Relaxed structures from a DFT study of the reaction HF* → F* + H* on Si-terminated tetragonal WSi2(112) precovered with 12.1 F per nm²

They can include metastable forms and reference structures, such as a clean host or a free molecule. Learned potentials proposed many of the starting structures, and made any amorphous part.

A slab (F15Si60W24), relaxed in rev-vdW-DF2 with the first 48 atoms held:
99
Lattice="12.8777 0 0 -3.2607 9.6582 0 0 0 25" pbc="T T F"
Si 3.079 3.092 6
Si 9.518 3.092 6
Si -0.154 6.311 6
Si 6.285 6.311 6
Si 3.051 9.531 6
Si 9.49 9.531 6
Si 5.51 2.3 6.67
Si 11.949 2.3 6.67
Si 2.276 5.519 6.67
Si 8.715 5.519 6.67
Si -0.957 8.739 6.67
Si 5.482 8.739 6.67
W 1.479 1.485 7.322
W 7.918 1.485 7.322
W 4.685 4.705 7.322
W 11.124 4.705 7.322
W 1.451 7.924 7.322
W 7.89 7.924 7.322
Si 3.887 0.671 7.973
Si 10.326 0.671 7.973
Si 0.654 3.89 7.973
Si 7.093 3.89 7.973
Si 3.86 7.109 7.973
Si 10.299 7.109 7.973
Si 3.085 3.098 8.643
Si 9.524 3.098 8.643
Si -0.148 6.317 8.643
Si 6.29 6.317 8.643
Si 3.057 9.537 8.643
Si 9.496 9.537 8.643
W 5.493 2.283 9.294
W 11.932 2.283 9.294
W 2.26 5.503 9.294
W 8.699 5.503 9.294
W -0.973 8.722 9.294
W 5.465 8.722 9.294
Si 1.462 1.468 9.946
Si 7.901 1.468 9.946
Si 4.668 4.688 9.946
Si 11.107 4.688 9.946
Si 1.435 7.907 9.946
Si 7.874 7.907 9.946
Si 3.893 0.676 10.616
Si 10.332 0.676 10.616
Si 0.66 3.896 10.616
Si 7.099 3.896 10.616
Si 3.866 7.115 10.616
Si 10.304 7.115 10.616
W 3.078 3.084 11.248
W 9.504 3.084 11.218
W -0.175 6.283 11.217
W 6.278 6.296 11.224
W 9.481 9.535 11.232
W 3.039 9.54 11.267
Si 5.502 2.292 11.915
Si 11.94 2.322 11.876
Si 2.236 5.525 12.022
Si -0.938 8.705 11.976
Si 5.504 8.668 12.007
Si 8.664 5.542 12.053
Si 4.635 4.694 12.497
Si 7.933 7.952 12.567
Si 1.446 1.416 12.741
Si 7.897 1.466 12.688
Si 11.096 4.696 12.794
Si 1.439 7.869 12.823
W 10.347 0.729 13.13
W 3.923 0.713 13.159
W 0.663 3.87 13.188
W 7.108 3.921 13.242
W 3.969 7.135 13.204
W 10.375 7.174 13.227
Si 3.002 2.998 13.811
Si 9.537 3.027 13.752
Si -0.09 6.256 13.802
Si 3.019 9.458 13.84
Si 9.411 9.478 13.796
Si 5.87 2.12 14.547
Si 12.138 2.186 14.481
Si 5.516 5.444 14.507
F 9.353 0.024 15.022
F 9.243 6.179 15.097
Si 5.304 8.178 15.09
F -0.234 9.47 15.058
Si 8.321 4.788 15.348
Si -1.401 8.265 15.333
F 6.699 7.39 15.47
Si 1.192 4.356 15.665
F 2.188 5.611 15.87
F 9.476 3.847 16.044
F 4.978 5.135 15.988
F 11.945 2.037 16.069
F 5.69 2.054 16.146
F -2.403 9.064 16.317
F -0.603 7.378 16.403
F 1.923 3.153 16.459
F 4.568 8.326 16.495
F -0.081 4.683 16.578
F 7.53 5.179 16.675
